[hybrid DFT (HSE06)] 3C-SiC in #216, B_Si–B_C complex, ground-state configuration in each charge state (remark: not checked against measurements): relaxation volume of the defect with charge +1, electron chemical potential at the VBM = -0.6 Å^3, V_rel (q = +1, EF = CBM) = -1.0 Å^3, minimum dE_f/dε over defect orientations for biaxial tensile strain in the (001) plane, q = +1, EF at the VBM = -16 meV/%, maximum dE_f/dε over defect orientations for biaxial tensile strain in the (001) plane, q = +1, EF at the VBM = 26 meV/%, dE_f/dε for uniaxial stress ∥ [110] (ε > 0 in tension, q = +1, EF = E_VBM, min. over orientations) = -31 meV/%, formation energy change per unit tensile strain under [110] uniaxial stress, highest value over orientations, q = +1, EF at the valence band maximum = 31 meV/%
[DD-r2SCAN] β-Ga2O3, O_i, ground-state configuration in each charge state (remark: not checked against measurements): relaxation volume of the defect with charge +1, electron chemical potential at the VBM = 9.1 Å^3, V_rel (q = +1, EF = CBM) = 16.3 Å^3
[DFT (r2SCAN)] Al3Nb intermetallic in #139, Cu_Al, D0_22-ordered, aluminum site at Wyckoff 2b: relaxation volume in a 256-site supercell = -1.4 Å^3, nearest defect atom–Nb distance = 2.74 angstrom, net atomic charge of the Cu defect atom from Bader analysis = -0.67 e
[hybrid DFT (HSE06)] MgO in Fm-3m, interstitial H, in the lowest form on its migration path (remark: not checked against measurements): relaxation volume of the defect with charge -1, electron chemical potential at the VBM = 11.3 Å^3, V_rel (q = -1, EF = CBM) = 1.0 Å^3
[DFT (r2SCAN)] zinc-blende GaP in F-43m, vacancy of Ga next to interstitial H, in its lowest form at each charge (remark: not checked against measurements): relaxation volume of the defect with charge -2, electron chemical potential at the VBM = -6.9 Å^3, V_rel (q = -2, EF = CBM) = -0.7 Å^3, formation energy shift per percent of tensile biaxial (001) strain, q = -2, at EF = EV = 43 meV/%, dE_f/dε for uniaxial stress ∥ [110] (ε > 0 in tension, q = -2, EF = E_VBM, min. over orientations) = 12 meV/%, formation energy change per unit tensile strain under [110] uniaxial stress, highest value over orientations, q = -2, EF at the valence band maximum = 30 meV/%
[hybrid DFT (HSE06)] α-Al2O3 in #167, H_i–v_Al complex, ground-state configuration in each charge state (remark: the spin is unsure; not checked against measurements): relaxation volume in charge state 0 = 3.6 Å^3
[DFT (PBEsol)] HfO2 (hafnium oxide) in #29, B_i, in the lowest-energy configuration along its migration path (remark: a rival form or path lies close; not checked against measurements): relaxation volume of the defect with charge +3, electron chemical potential at the VBM = 7.9 Å^3, V_rel (q = +3, EF = CBM) = 13.4 Å^3
[DFT (r2SCAN)] RuAl intermetallic in #221, B_i: relaxation volume in a 216-site supercell = 10.4 Å^3, nearest defect atom–Al distance = 1.97 angstrom, net atomic charge of the B defect atom from Bader analysis = -1.05 e